[DFT-r2SCAN] Mg₃₆O (#156), no spin: average volume per atom = 22.2 Å^3/atom
[DFT (LDA)] stannite Cu2HgGeTe4 (I-42m), compare: mixture: V_LDA = 27.09 Å^3/atom, E_form calculated within the LDA = -0.071 eV/atom
[DFT-r2SCAN] ScCu₄In (#216): crystallographic density Dx = 7.97 g cm⁻³, ΔE vs. competing phases = -62 meV per atom, crystal binding energy relative to isolated atoms = 3.97 eV/atom, DOS at the Fermi level = 0.07 per eV per atom
[r2SCAN+rVV10] Tl2S3 (R-3m): bulk elastic modulus = 41 GPa